Calculated properties

## amorphous InGaZnO<sub>4</sub> surface with OH at an areal density of 6.9 nm⁻², C atom (in C6H18N3Ti; bonded to 3 H and N; one of 6 alike) of the adsorbed product of the step O-H* + Ti(NMe2)4 → O-Ti(NMe2)3* + HNMe2, 0.86 nm⁻² coverage
HSE06 ΔSCF on r²SCAN+rVV10 geometries results
remark: not checked against measurements; one small patch, and a learned potential made the glass; the surface is metastable, as it has a lower form; the product may have lower forms
core-level C 1s binding-energy shift (relative to C bonded to 3 H and N in gaseous Ti(NMe2)4, a mean over 8 such atoms): -0.57 eV

## hydroxylated m-ZrO<sub>2</sub>(-111) slab with 4.5 bridge-bonded OH per nm² of surface, C atom (bonded to 2 H and 2 C; one of 2 alike) of intact adsorbed tricarbonyl(1,3-cyclohexadiene)ruthenium, 0.75 nm⁻² coverage
PBEsol ΔSCF on r²SCAN+rVV10 geometries results
remark: not checked against measurements
core-level C 1s binding-energy shift (relative to C bonded to 2 H and 2 C in gaseous Ru(chd)(CO)3): -0.46 eV

## hydroxylated monoclinic HfO2(-111), with 2.3 terminal OH and 2.3 bridging OH per nm², C atom (bonded to 3 H and C; one of 2 alike) of intact adsorbed acetylacetone (enol), coverage 0.76 per nm²
r²SCAN ΔSCF on r²SCAN+rVV10 geometries results
remark: not checked against measurements; at best metastable, as a reacted form is lower; a bond of the surface opens
core-level C 1s binding-energy shift (relative to C bonded to 3 H and C in gaseous Hacac, a mean over 2 such atoms): -1.40 eV
initial-state part of the C 1s shift (relative to C bonded to 3 H and C in gaseous Hacac, a mean over 2 such atoms): -0.26 eV
final-state (screening) part of the C 1s shift (relative to C bonded to 3 H and C in gaseous Hacac, a mean over 2 such atoms): -1.14 eV

## dried non-crystalline SiO<sub>2</sub> with strained, surface-exposed Si and free OH at an areal density of 1.4 nm⁻², C atom (in C5H9O2; bonded to 3 H and C; one of 3 alike) of reacted tBuCOOH (split into C5H9O2 (on Si) and H (on O)), 0.69 nm⁻² coverage
HSE06 ΔSCF on r²SCAN+rVV10 geometries results
remark: not checked against measurements; one small patch, and a learned potential made the glass; the surface is metastable, as it has a lower form; other products may be lower
core-level C 1s binding-energy shift (relative to C bonded to 3 H and C in gaseous tBuCOOH, a mean over 3 such atoms): 0.11 eV

## adsorbate-free β-Si<sub>3</sub>N<sub>4</sub>(0001), C atom (bonded to 2 H, N and C; one of 6 alike) of intact adsorbed Ta(NtBu)(NEt2)3, 0.67 nm⁻² coverage
PBEsol ΔSCF on r²SCAN+rVV10 geometries results
remark: not checked against measurements; the surface is metastable, as it has a lower form
core-level C 1s binding-energy shift (relative to C bonded to 2 H, N and C in gaseous Ta(NtBu)(NEt2)3, a mean over 6 such atoms): 0.84 eV

## SiO<sub>2</sub> on the polar planes of SiC (4H polytype), C atom (bonded to 4 Si at 1.87 to 1.97 Å; 3.1 Å from the defect's centre; 1.3 Å into the 4H-SiC from the interface at the Si face (0001) of 4H-SiC) at a C vacancy (charge +2; 3.8 Å into the 4H-SiC from the interface at the Si face (0001) of 4H-SiC) in a stack
HSE06 ΔSCF results
remark: atoms' shifts narrowly missed their lab check; one small model of the interface
core-level C 1s binding-energy shift (relative to the same atom without the defect): 0.96 eV

## O-precovered Ru(0001) (0.25 ML, hcp sites, 2×2), C atom (in C2H5; bonded to 2 H and C, and to 2 Ru of the surface) of reacted ZnEt2 (split into C2H5Zn (on Ru) and C2H5 (on Ru)), 0.57 nm⁻² coverage
RPBE ΔSCF on r²SCAN+rVV10 geometries results
remark: not checked against measurements; other products may be lower
core-level C 1s binding-energy shift (relative to C bonded to 2 H, C and Zn in gaseous ZnEt2, after adding the adsorbate-free surface's work function): -0.58 eV

## C (space group Fd-3m), Al on C's site next to S on C's site, charge +1, atom: C with 3 C at 1.52 to 1.54 Å and 1 S at 1.70 Å, 1.7 Å from the defect
HSE06 ΔSCF on r²SCAN geometries results
remark: such values missed their lab check; one k-point can split like atoms by about 0.3 eV
core-level C 1s binding-energy shift (relative to the perfect crystal): 1.57 eV

## W(110)-(2×1) with 0.5 ML of O in threefold hollow sites, C atom (in CO; bonded to O, and to 3 W of the surface) of reacted Mo(CO)6 (split into C5MoO5 (on O) and CO (on W)), 0.88 nm⁻² coverage
RPBE ΔSCF on r²SCAN+rVV10 geometries results
remark: not checked against measurements; other products may be lower
core-level C 1s binding-energy shift (relative to C bonded to O and Mo in gaseous hexacarbonylmolybdenum, after adding the adsorbate-free surface's work function): -3.13 eV

## clean Pt(111), C atom (in C6H18N3Si; bonded to 3 H and N; C-N 1.48 Å; one of 5 alike) of reacted SiH(NMe2)3 (split into C6H18N3Si (on Pt) and H (on Pt)), 0.94 nm⁻² coverage
PBEsol ΔSCF on r²SCAN+rVV10 geometries results
remark: not checked against measurements; other products may be lower
core-level C 1s binding-energy shift (relative to C bonded to 3 H and N in gaseous SiH(NMe2)3, after adding the adsorbate-free surface's work function): 0.02 eV

## unfunctionalized (0001) face of hexagonal La<sub>2</sub>O<sub>3</sub>, C atom (in C2H6N; bonded to 3 H and N, and to La of the surface; C-N 1.47 Å, C-surface La 3.06 Å) of the adsorbed product of the step Hf(NMe2)4 → Hf(NMe2)3* + NMe2*, 0.83 nm⁻² coverage
r²SCAN ΔSCF on r²SCAN+rVV10 geometries results
remark: not checked against measurements; the product may have lower forms; a little less sure, as it converged slowly
core-level C 1s binding-energy shift (relative to C bonded to 3 H and N in gaseous Hf(NMe2)4, a mean over 8 such atoms): -1.08 eV
final-state (screening) part of the C 1s shift (relative to C bonded to 3 H and N in gaseous Hf(NMe2)4, a mean over 8 such atoms): -1.28 eV

## hydroxylated α-Al2O3(0001), with 15.3 bridging OH per nm², C atom (bonded to 3 H and C; one of 3 alike) of intact adsorbed Ta(NtBu)(NMe2)3, coverage 0.73 per nm²
PBEsol ΔSCF on r²SCAN+rVV10 geometries results
remark: not checked against measurements
core-level C 1s binding-energy shift (relative to C bonded to 3 H and C in gaseous Ta(NtBu)(NMe2)3): -0.96 eV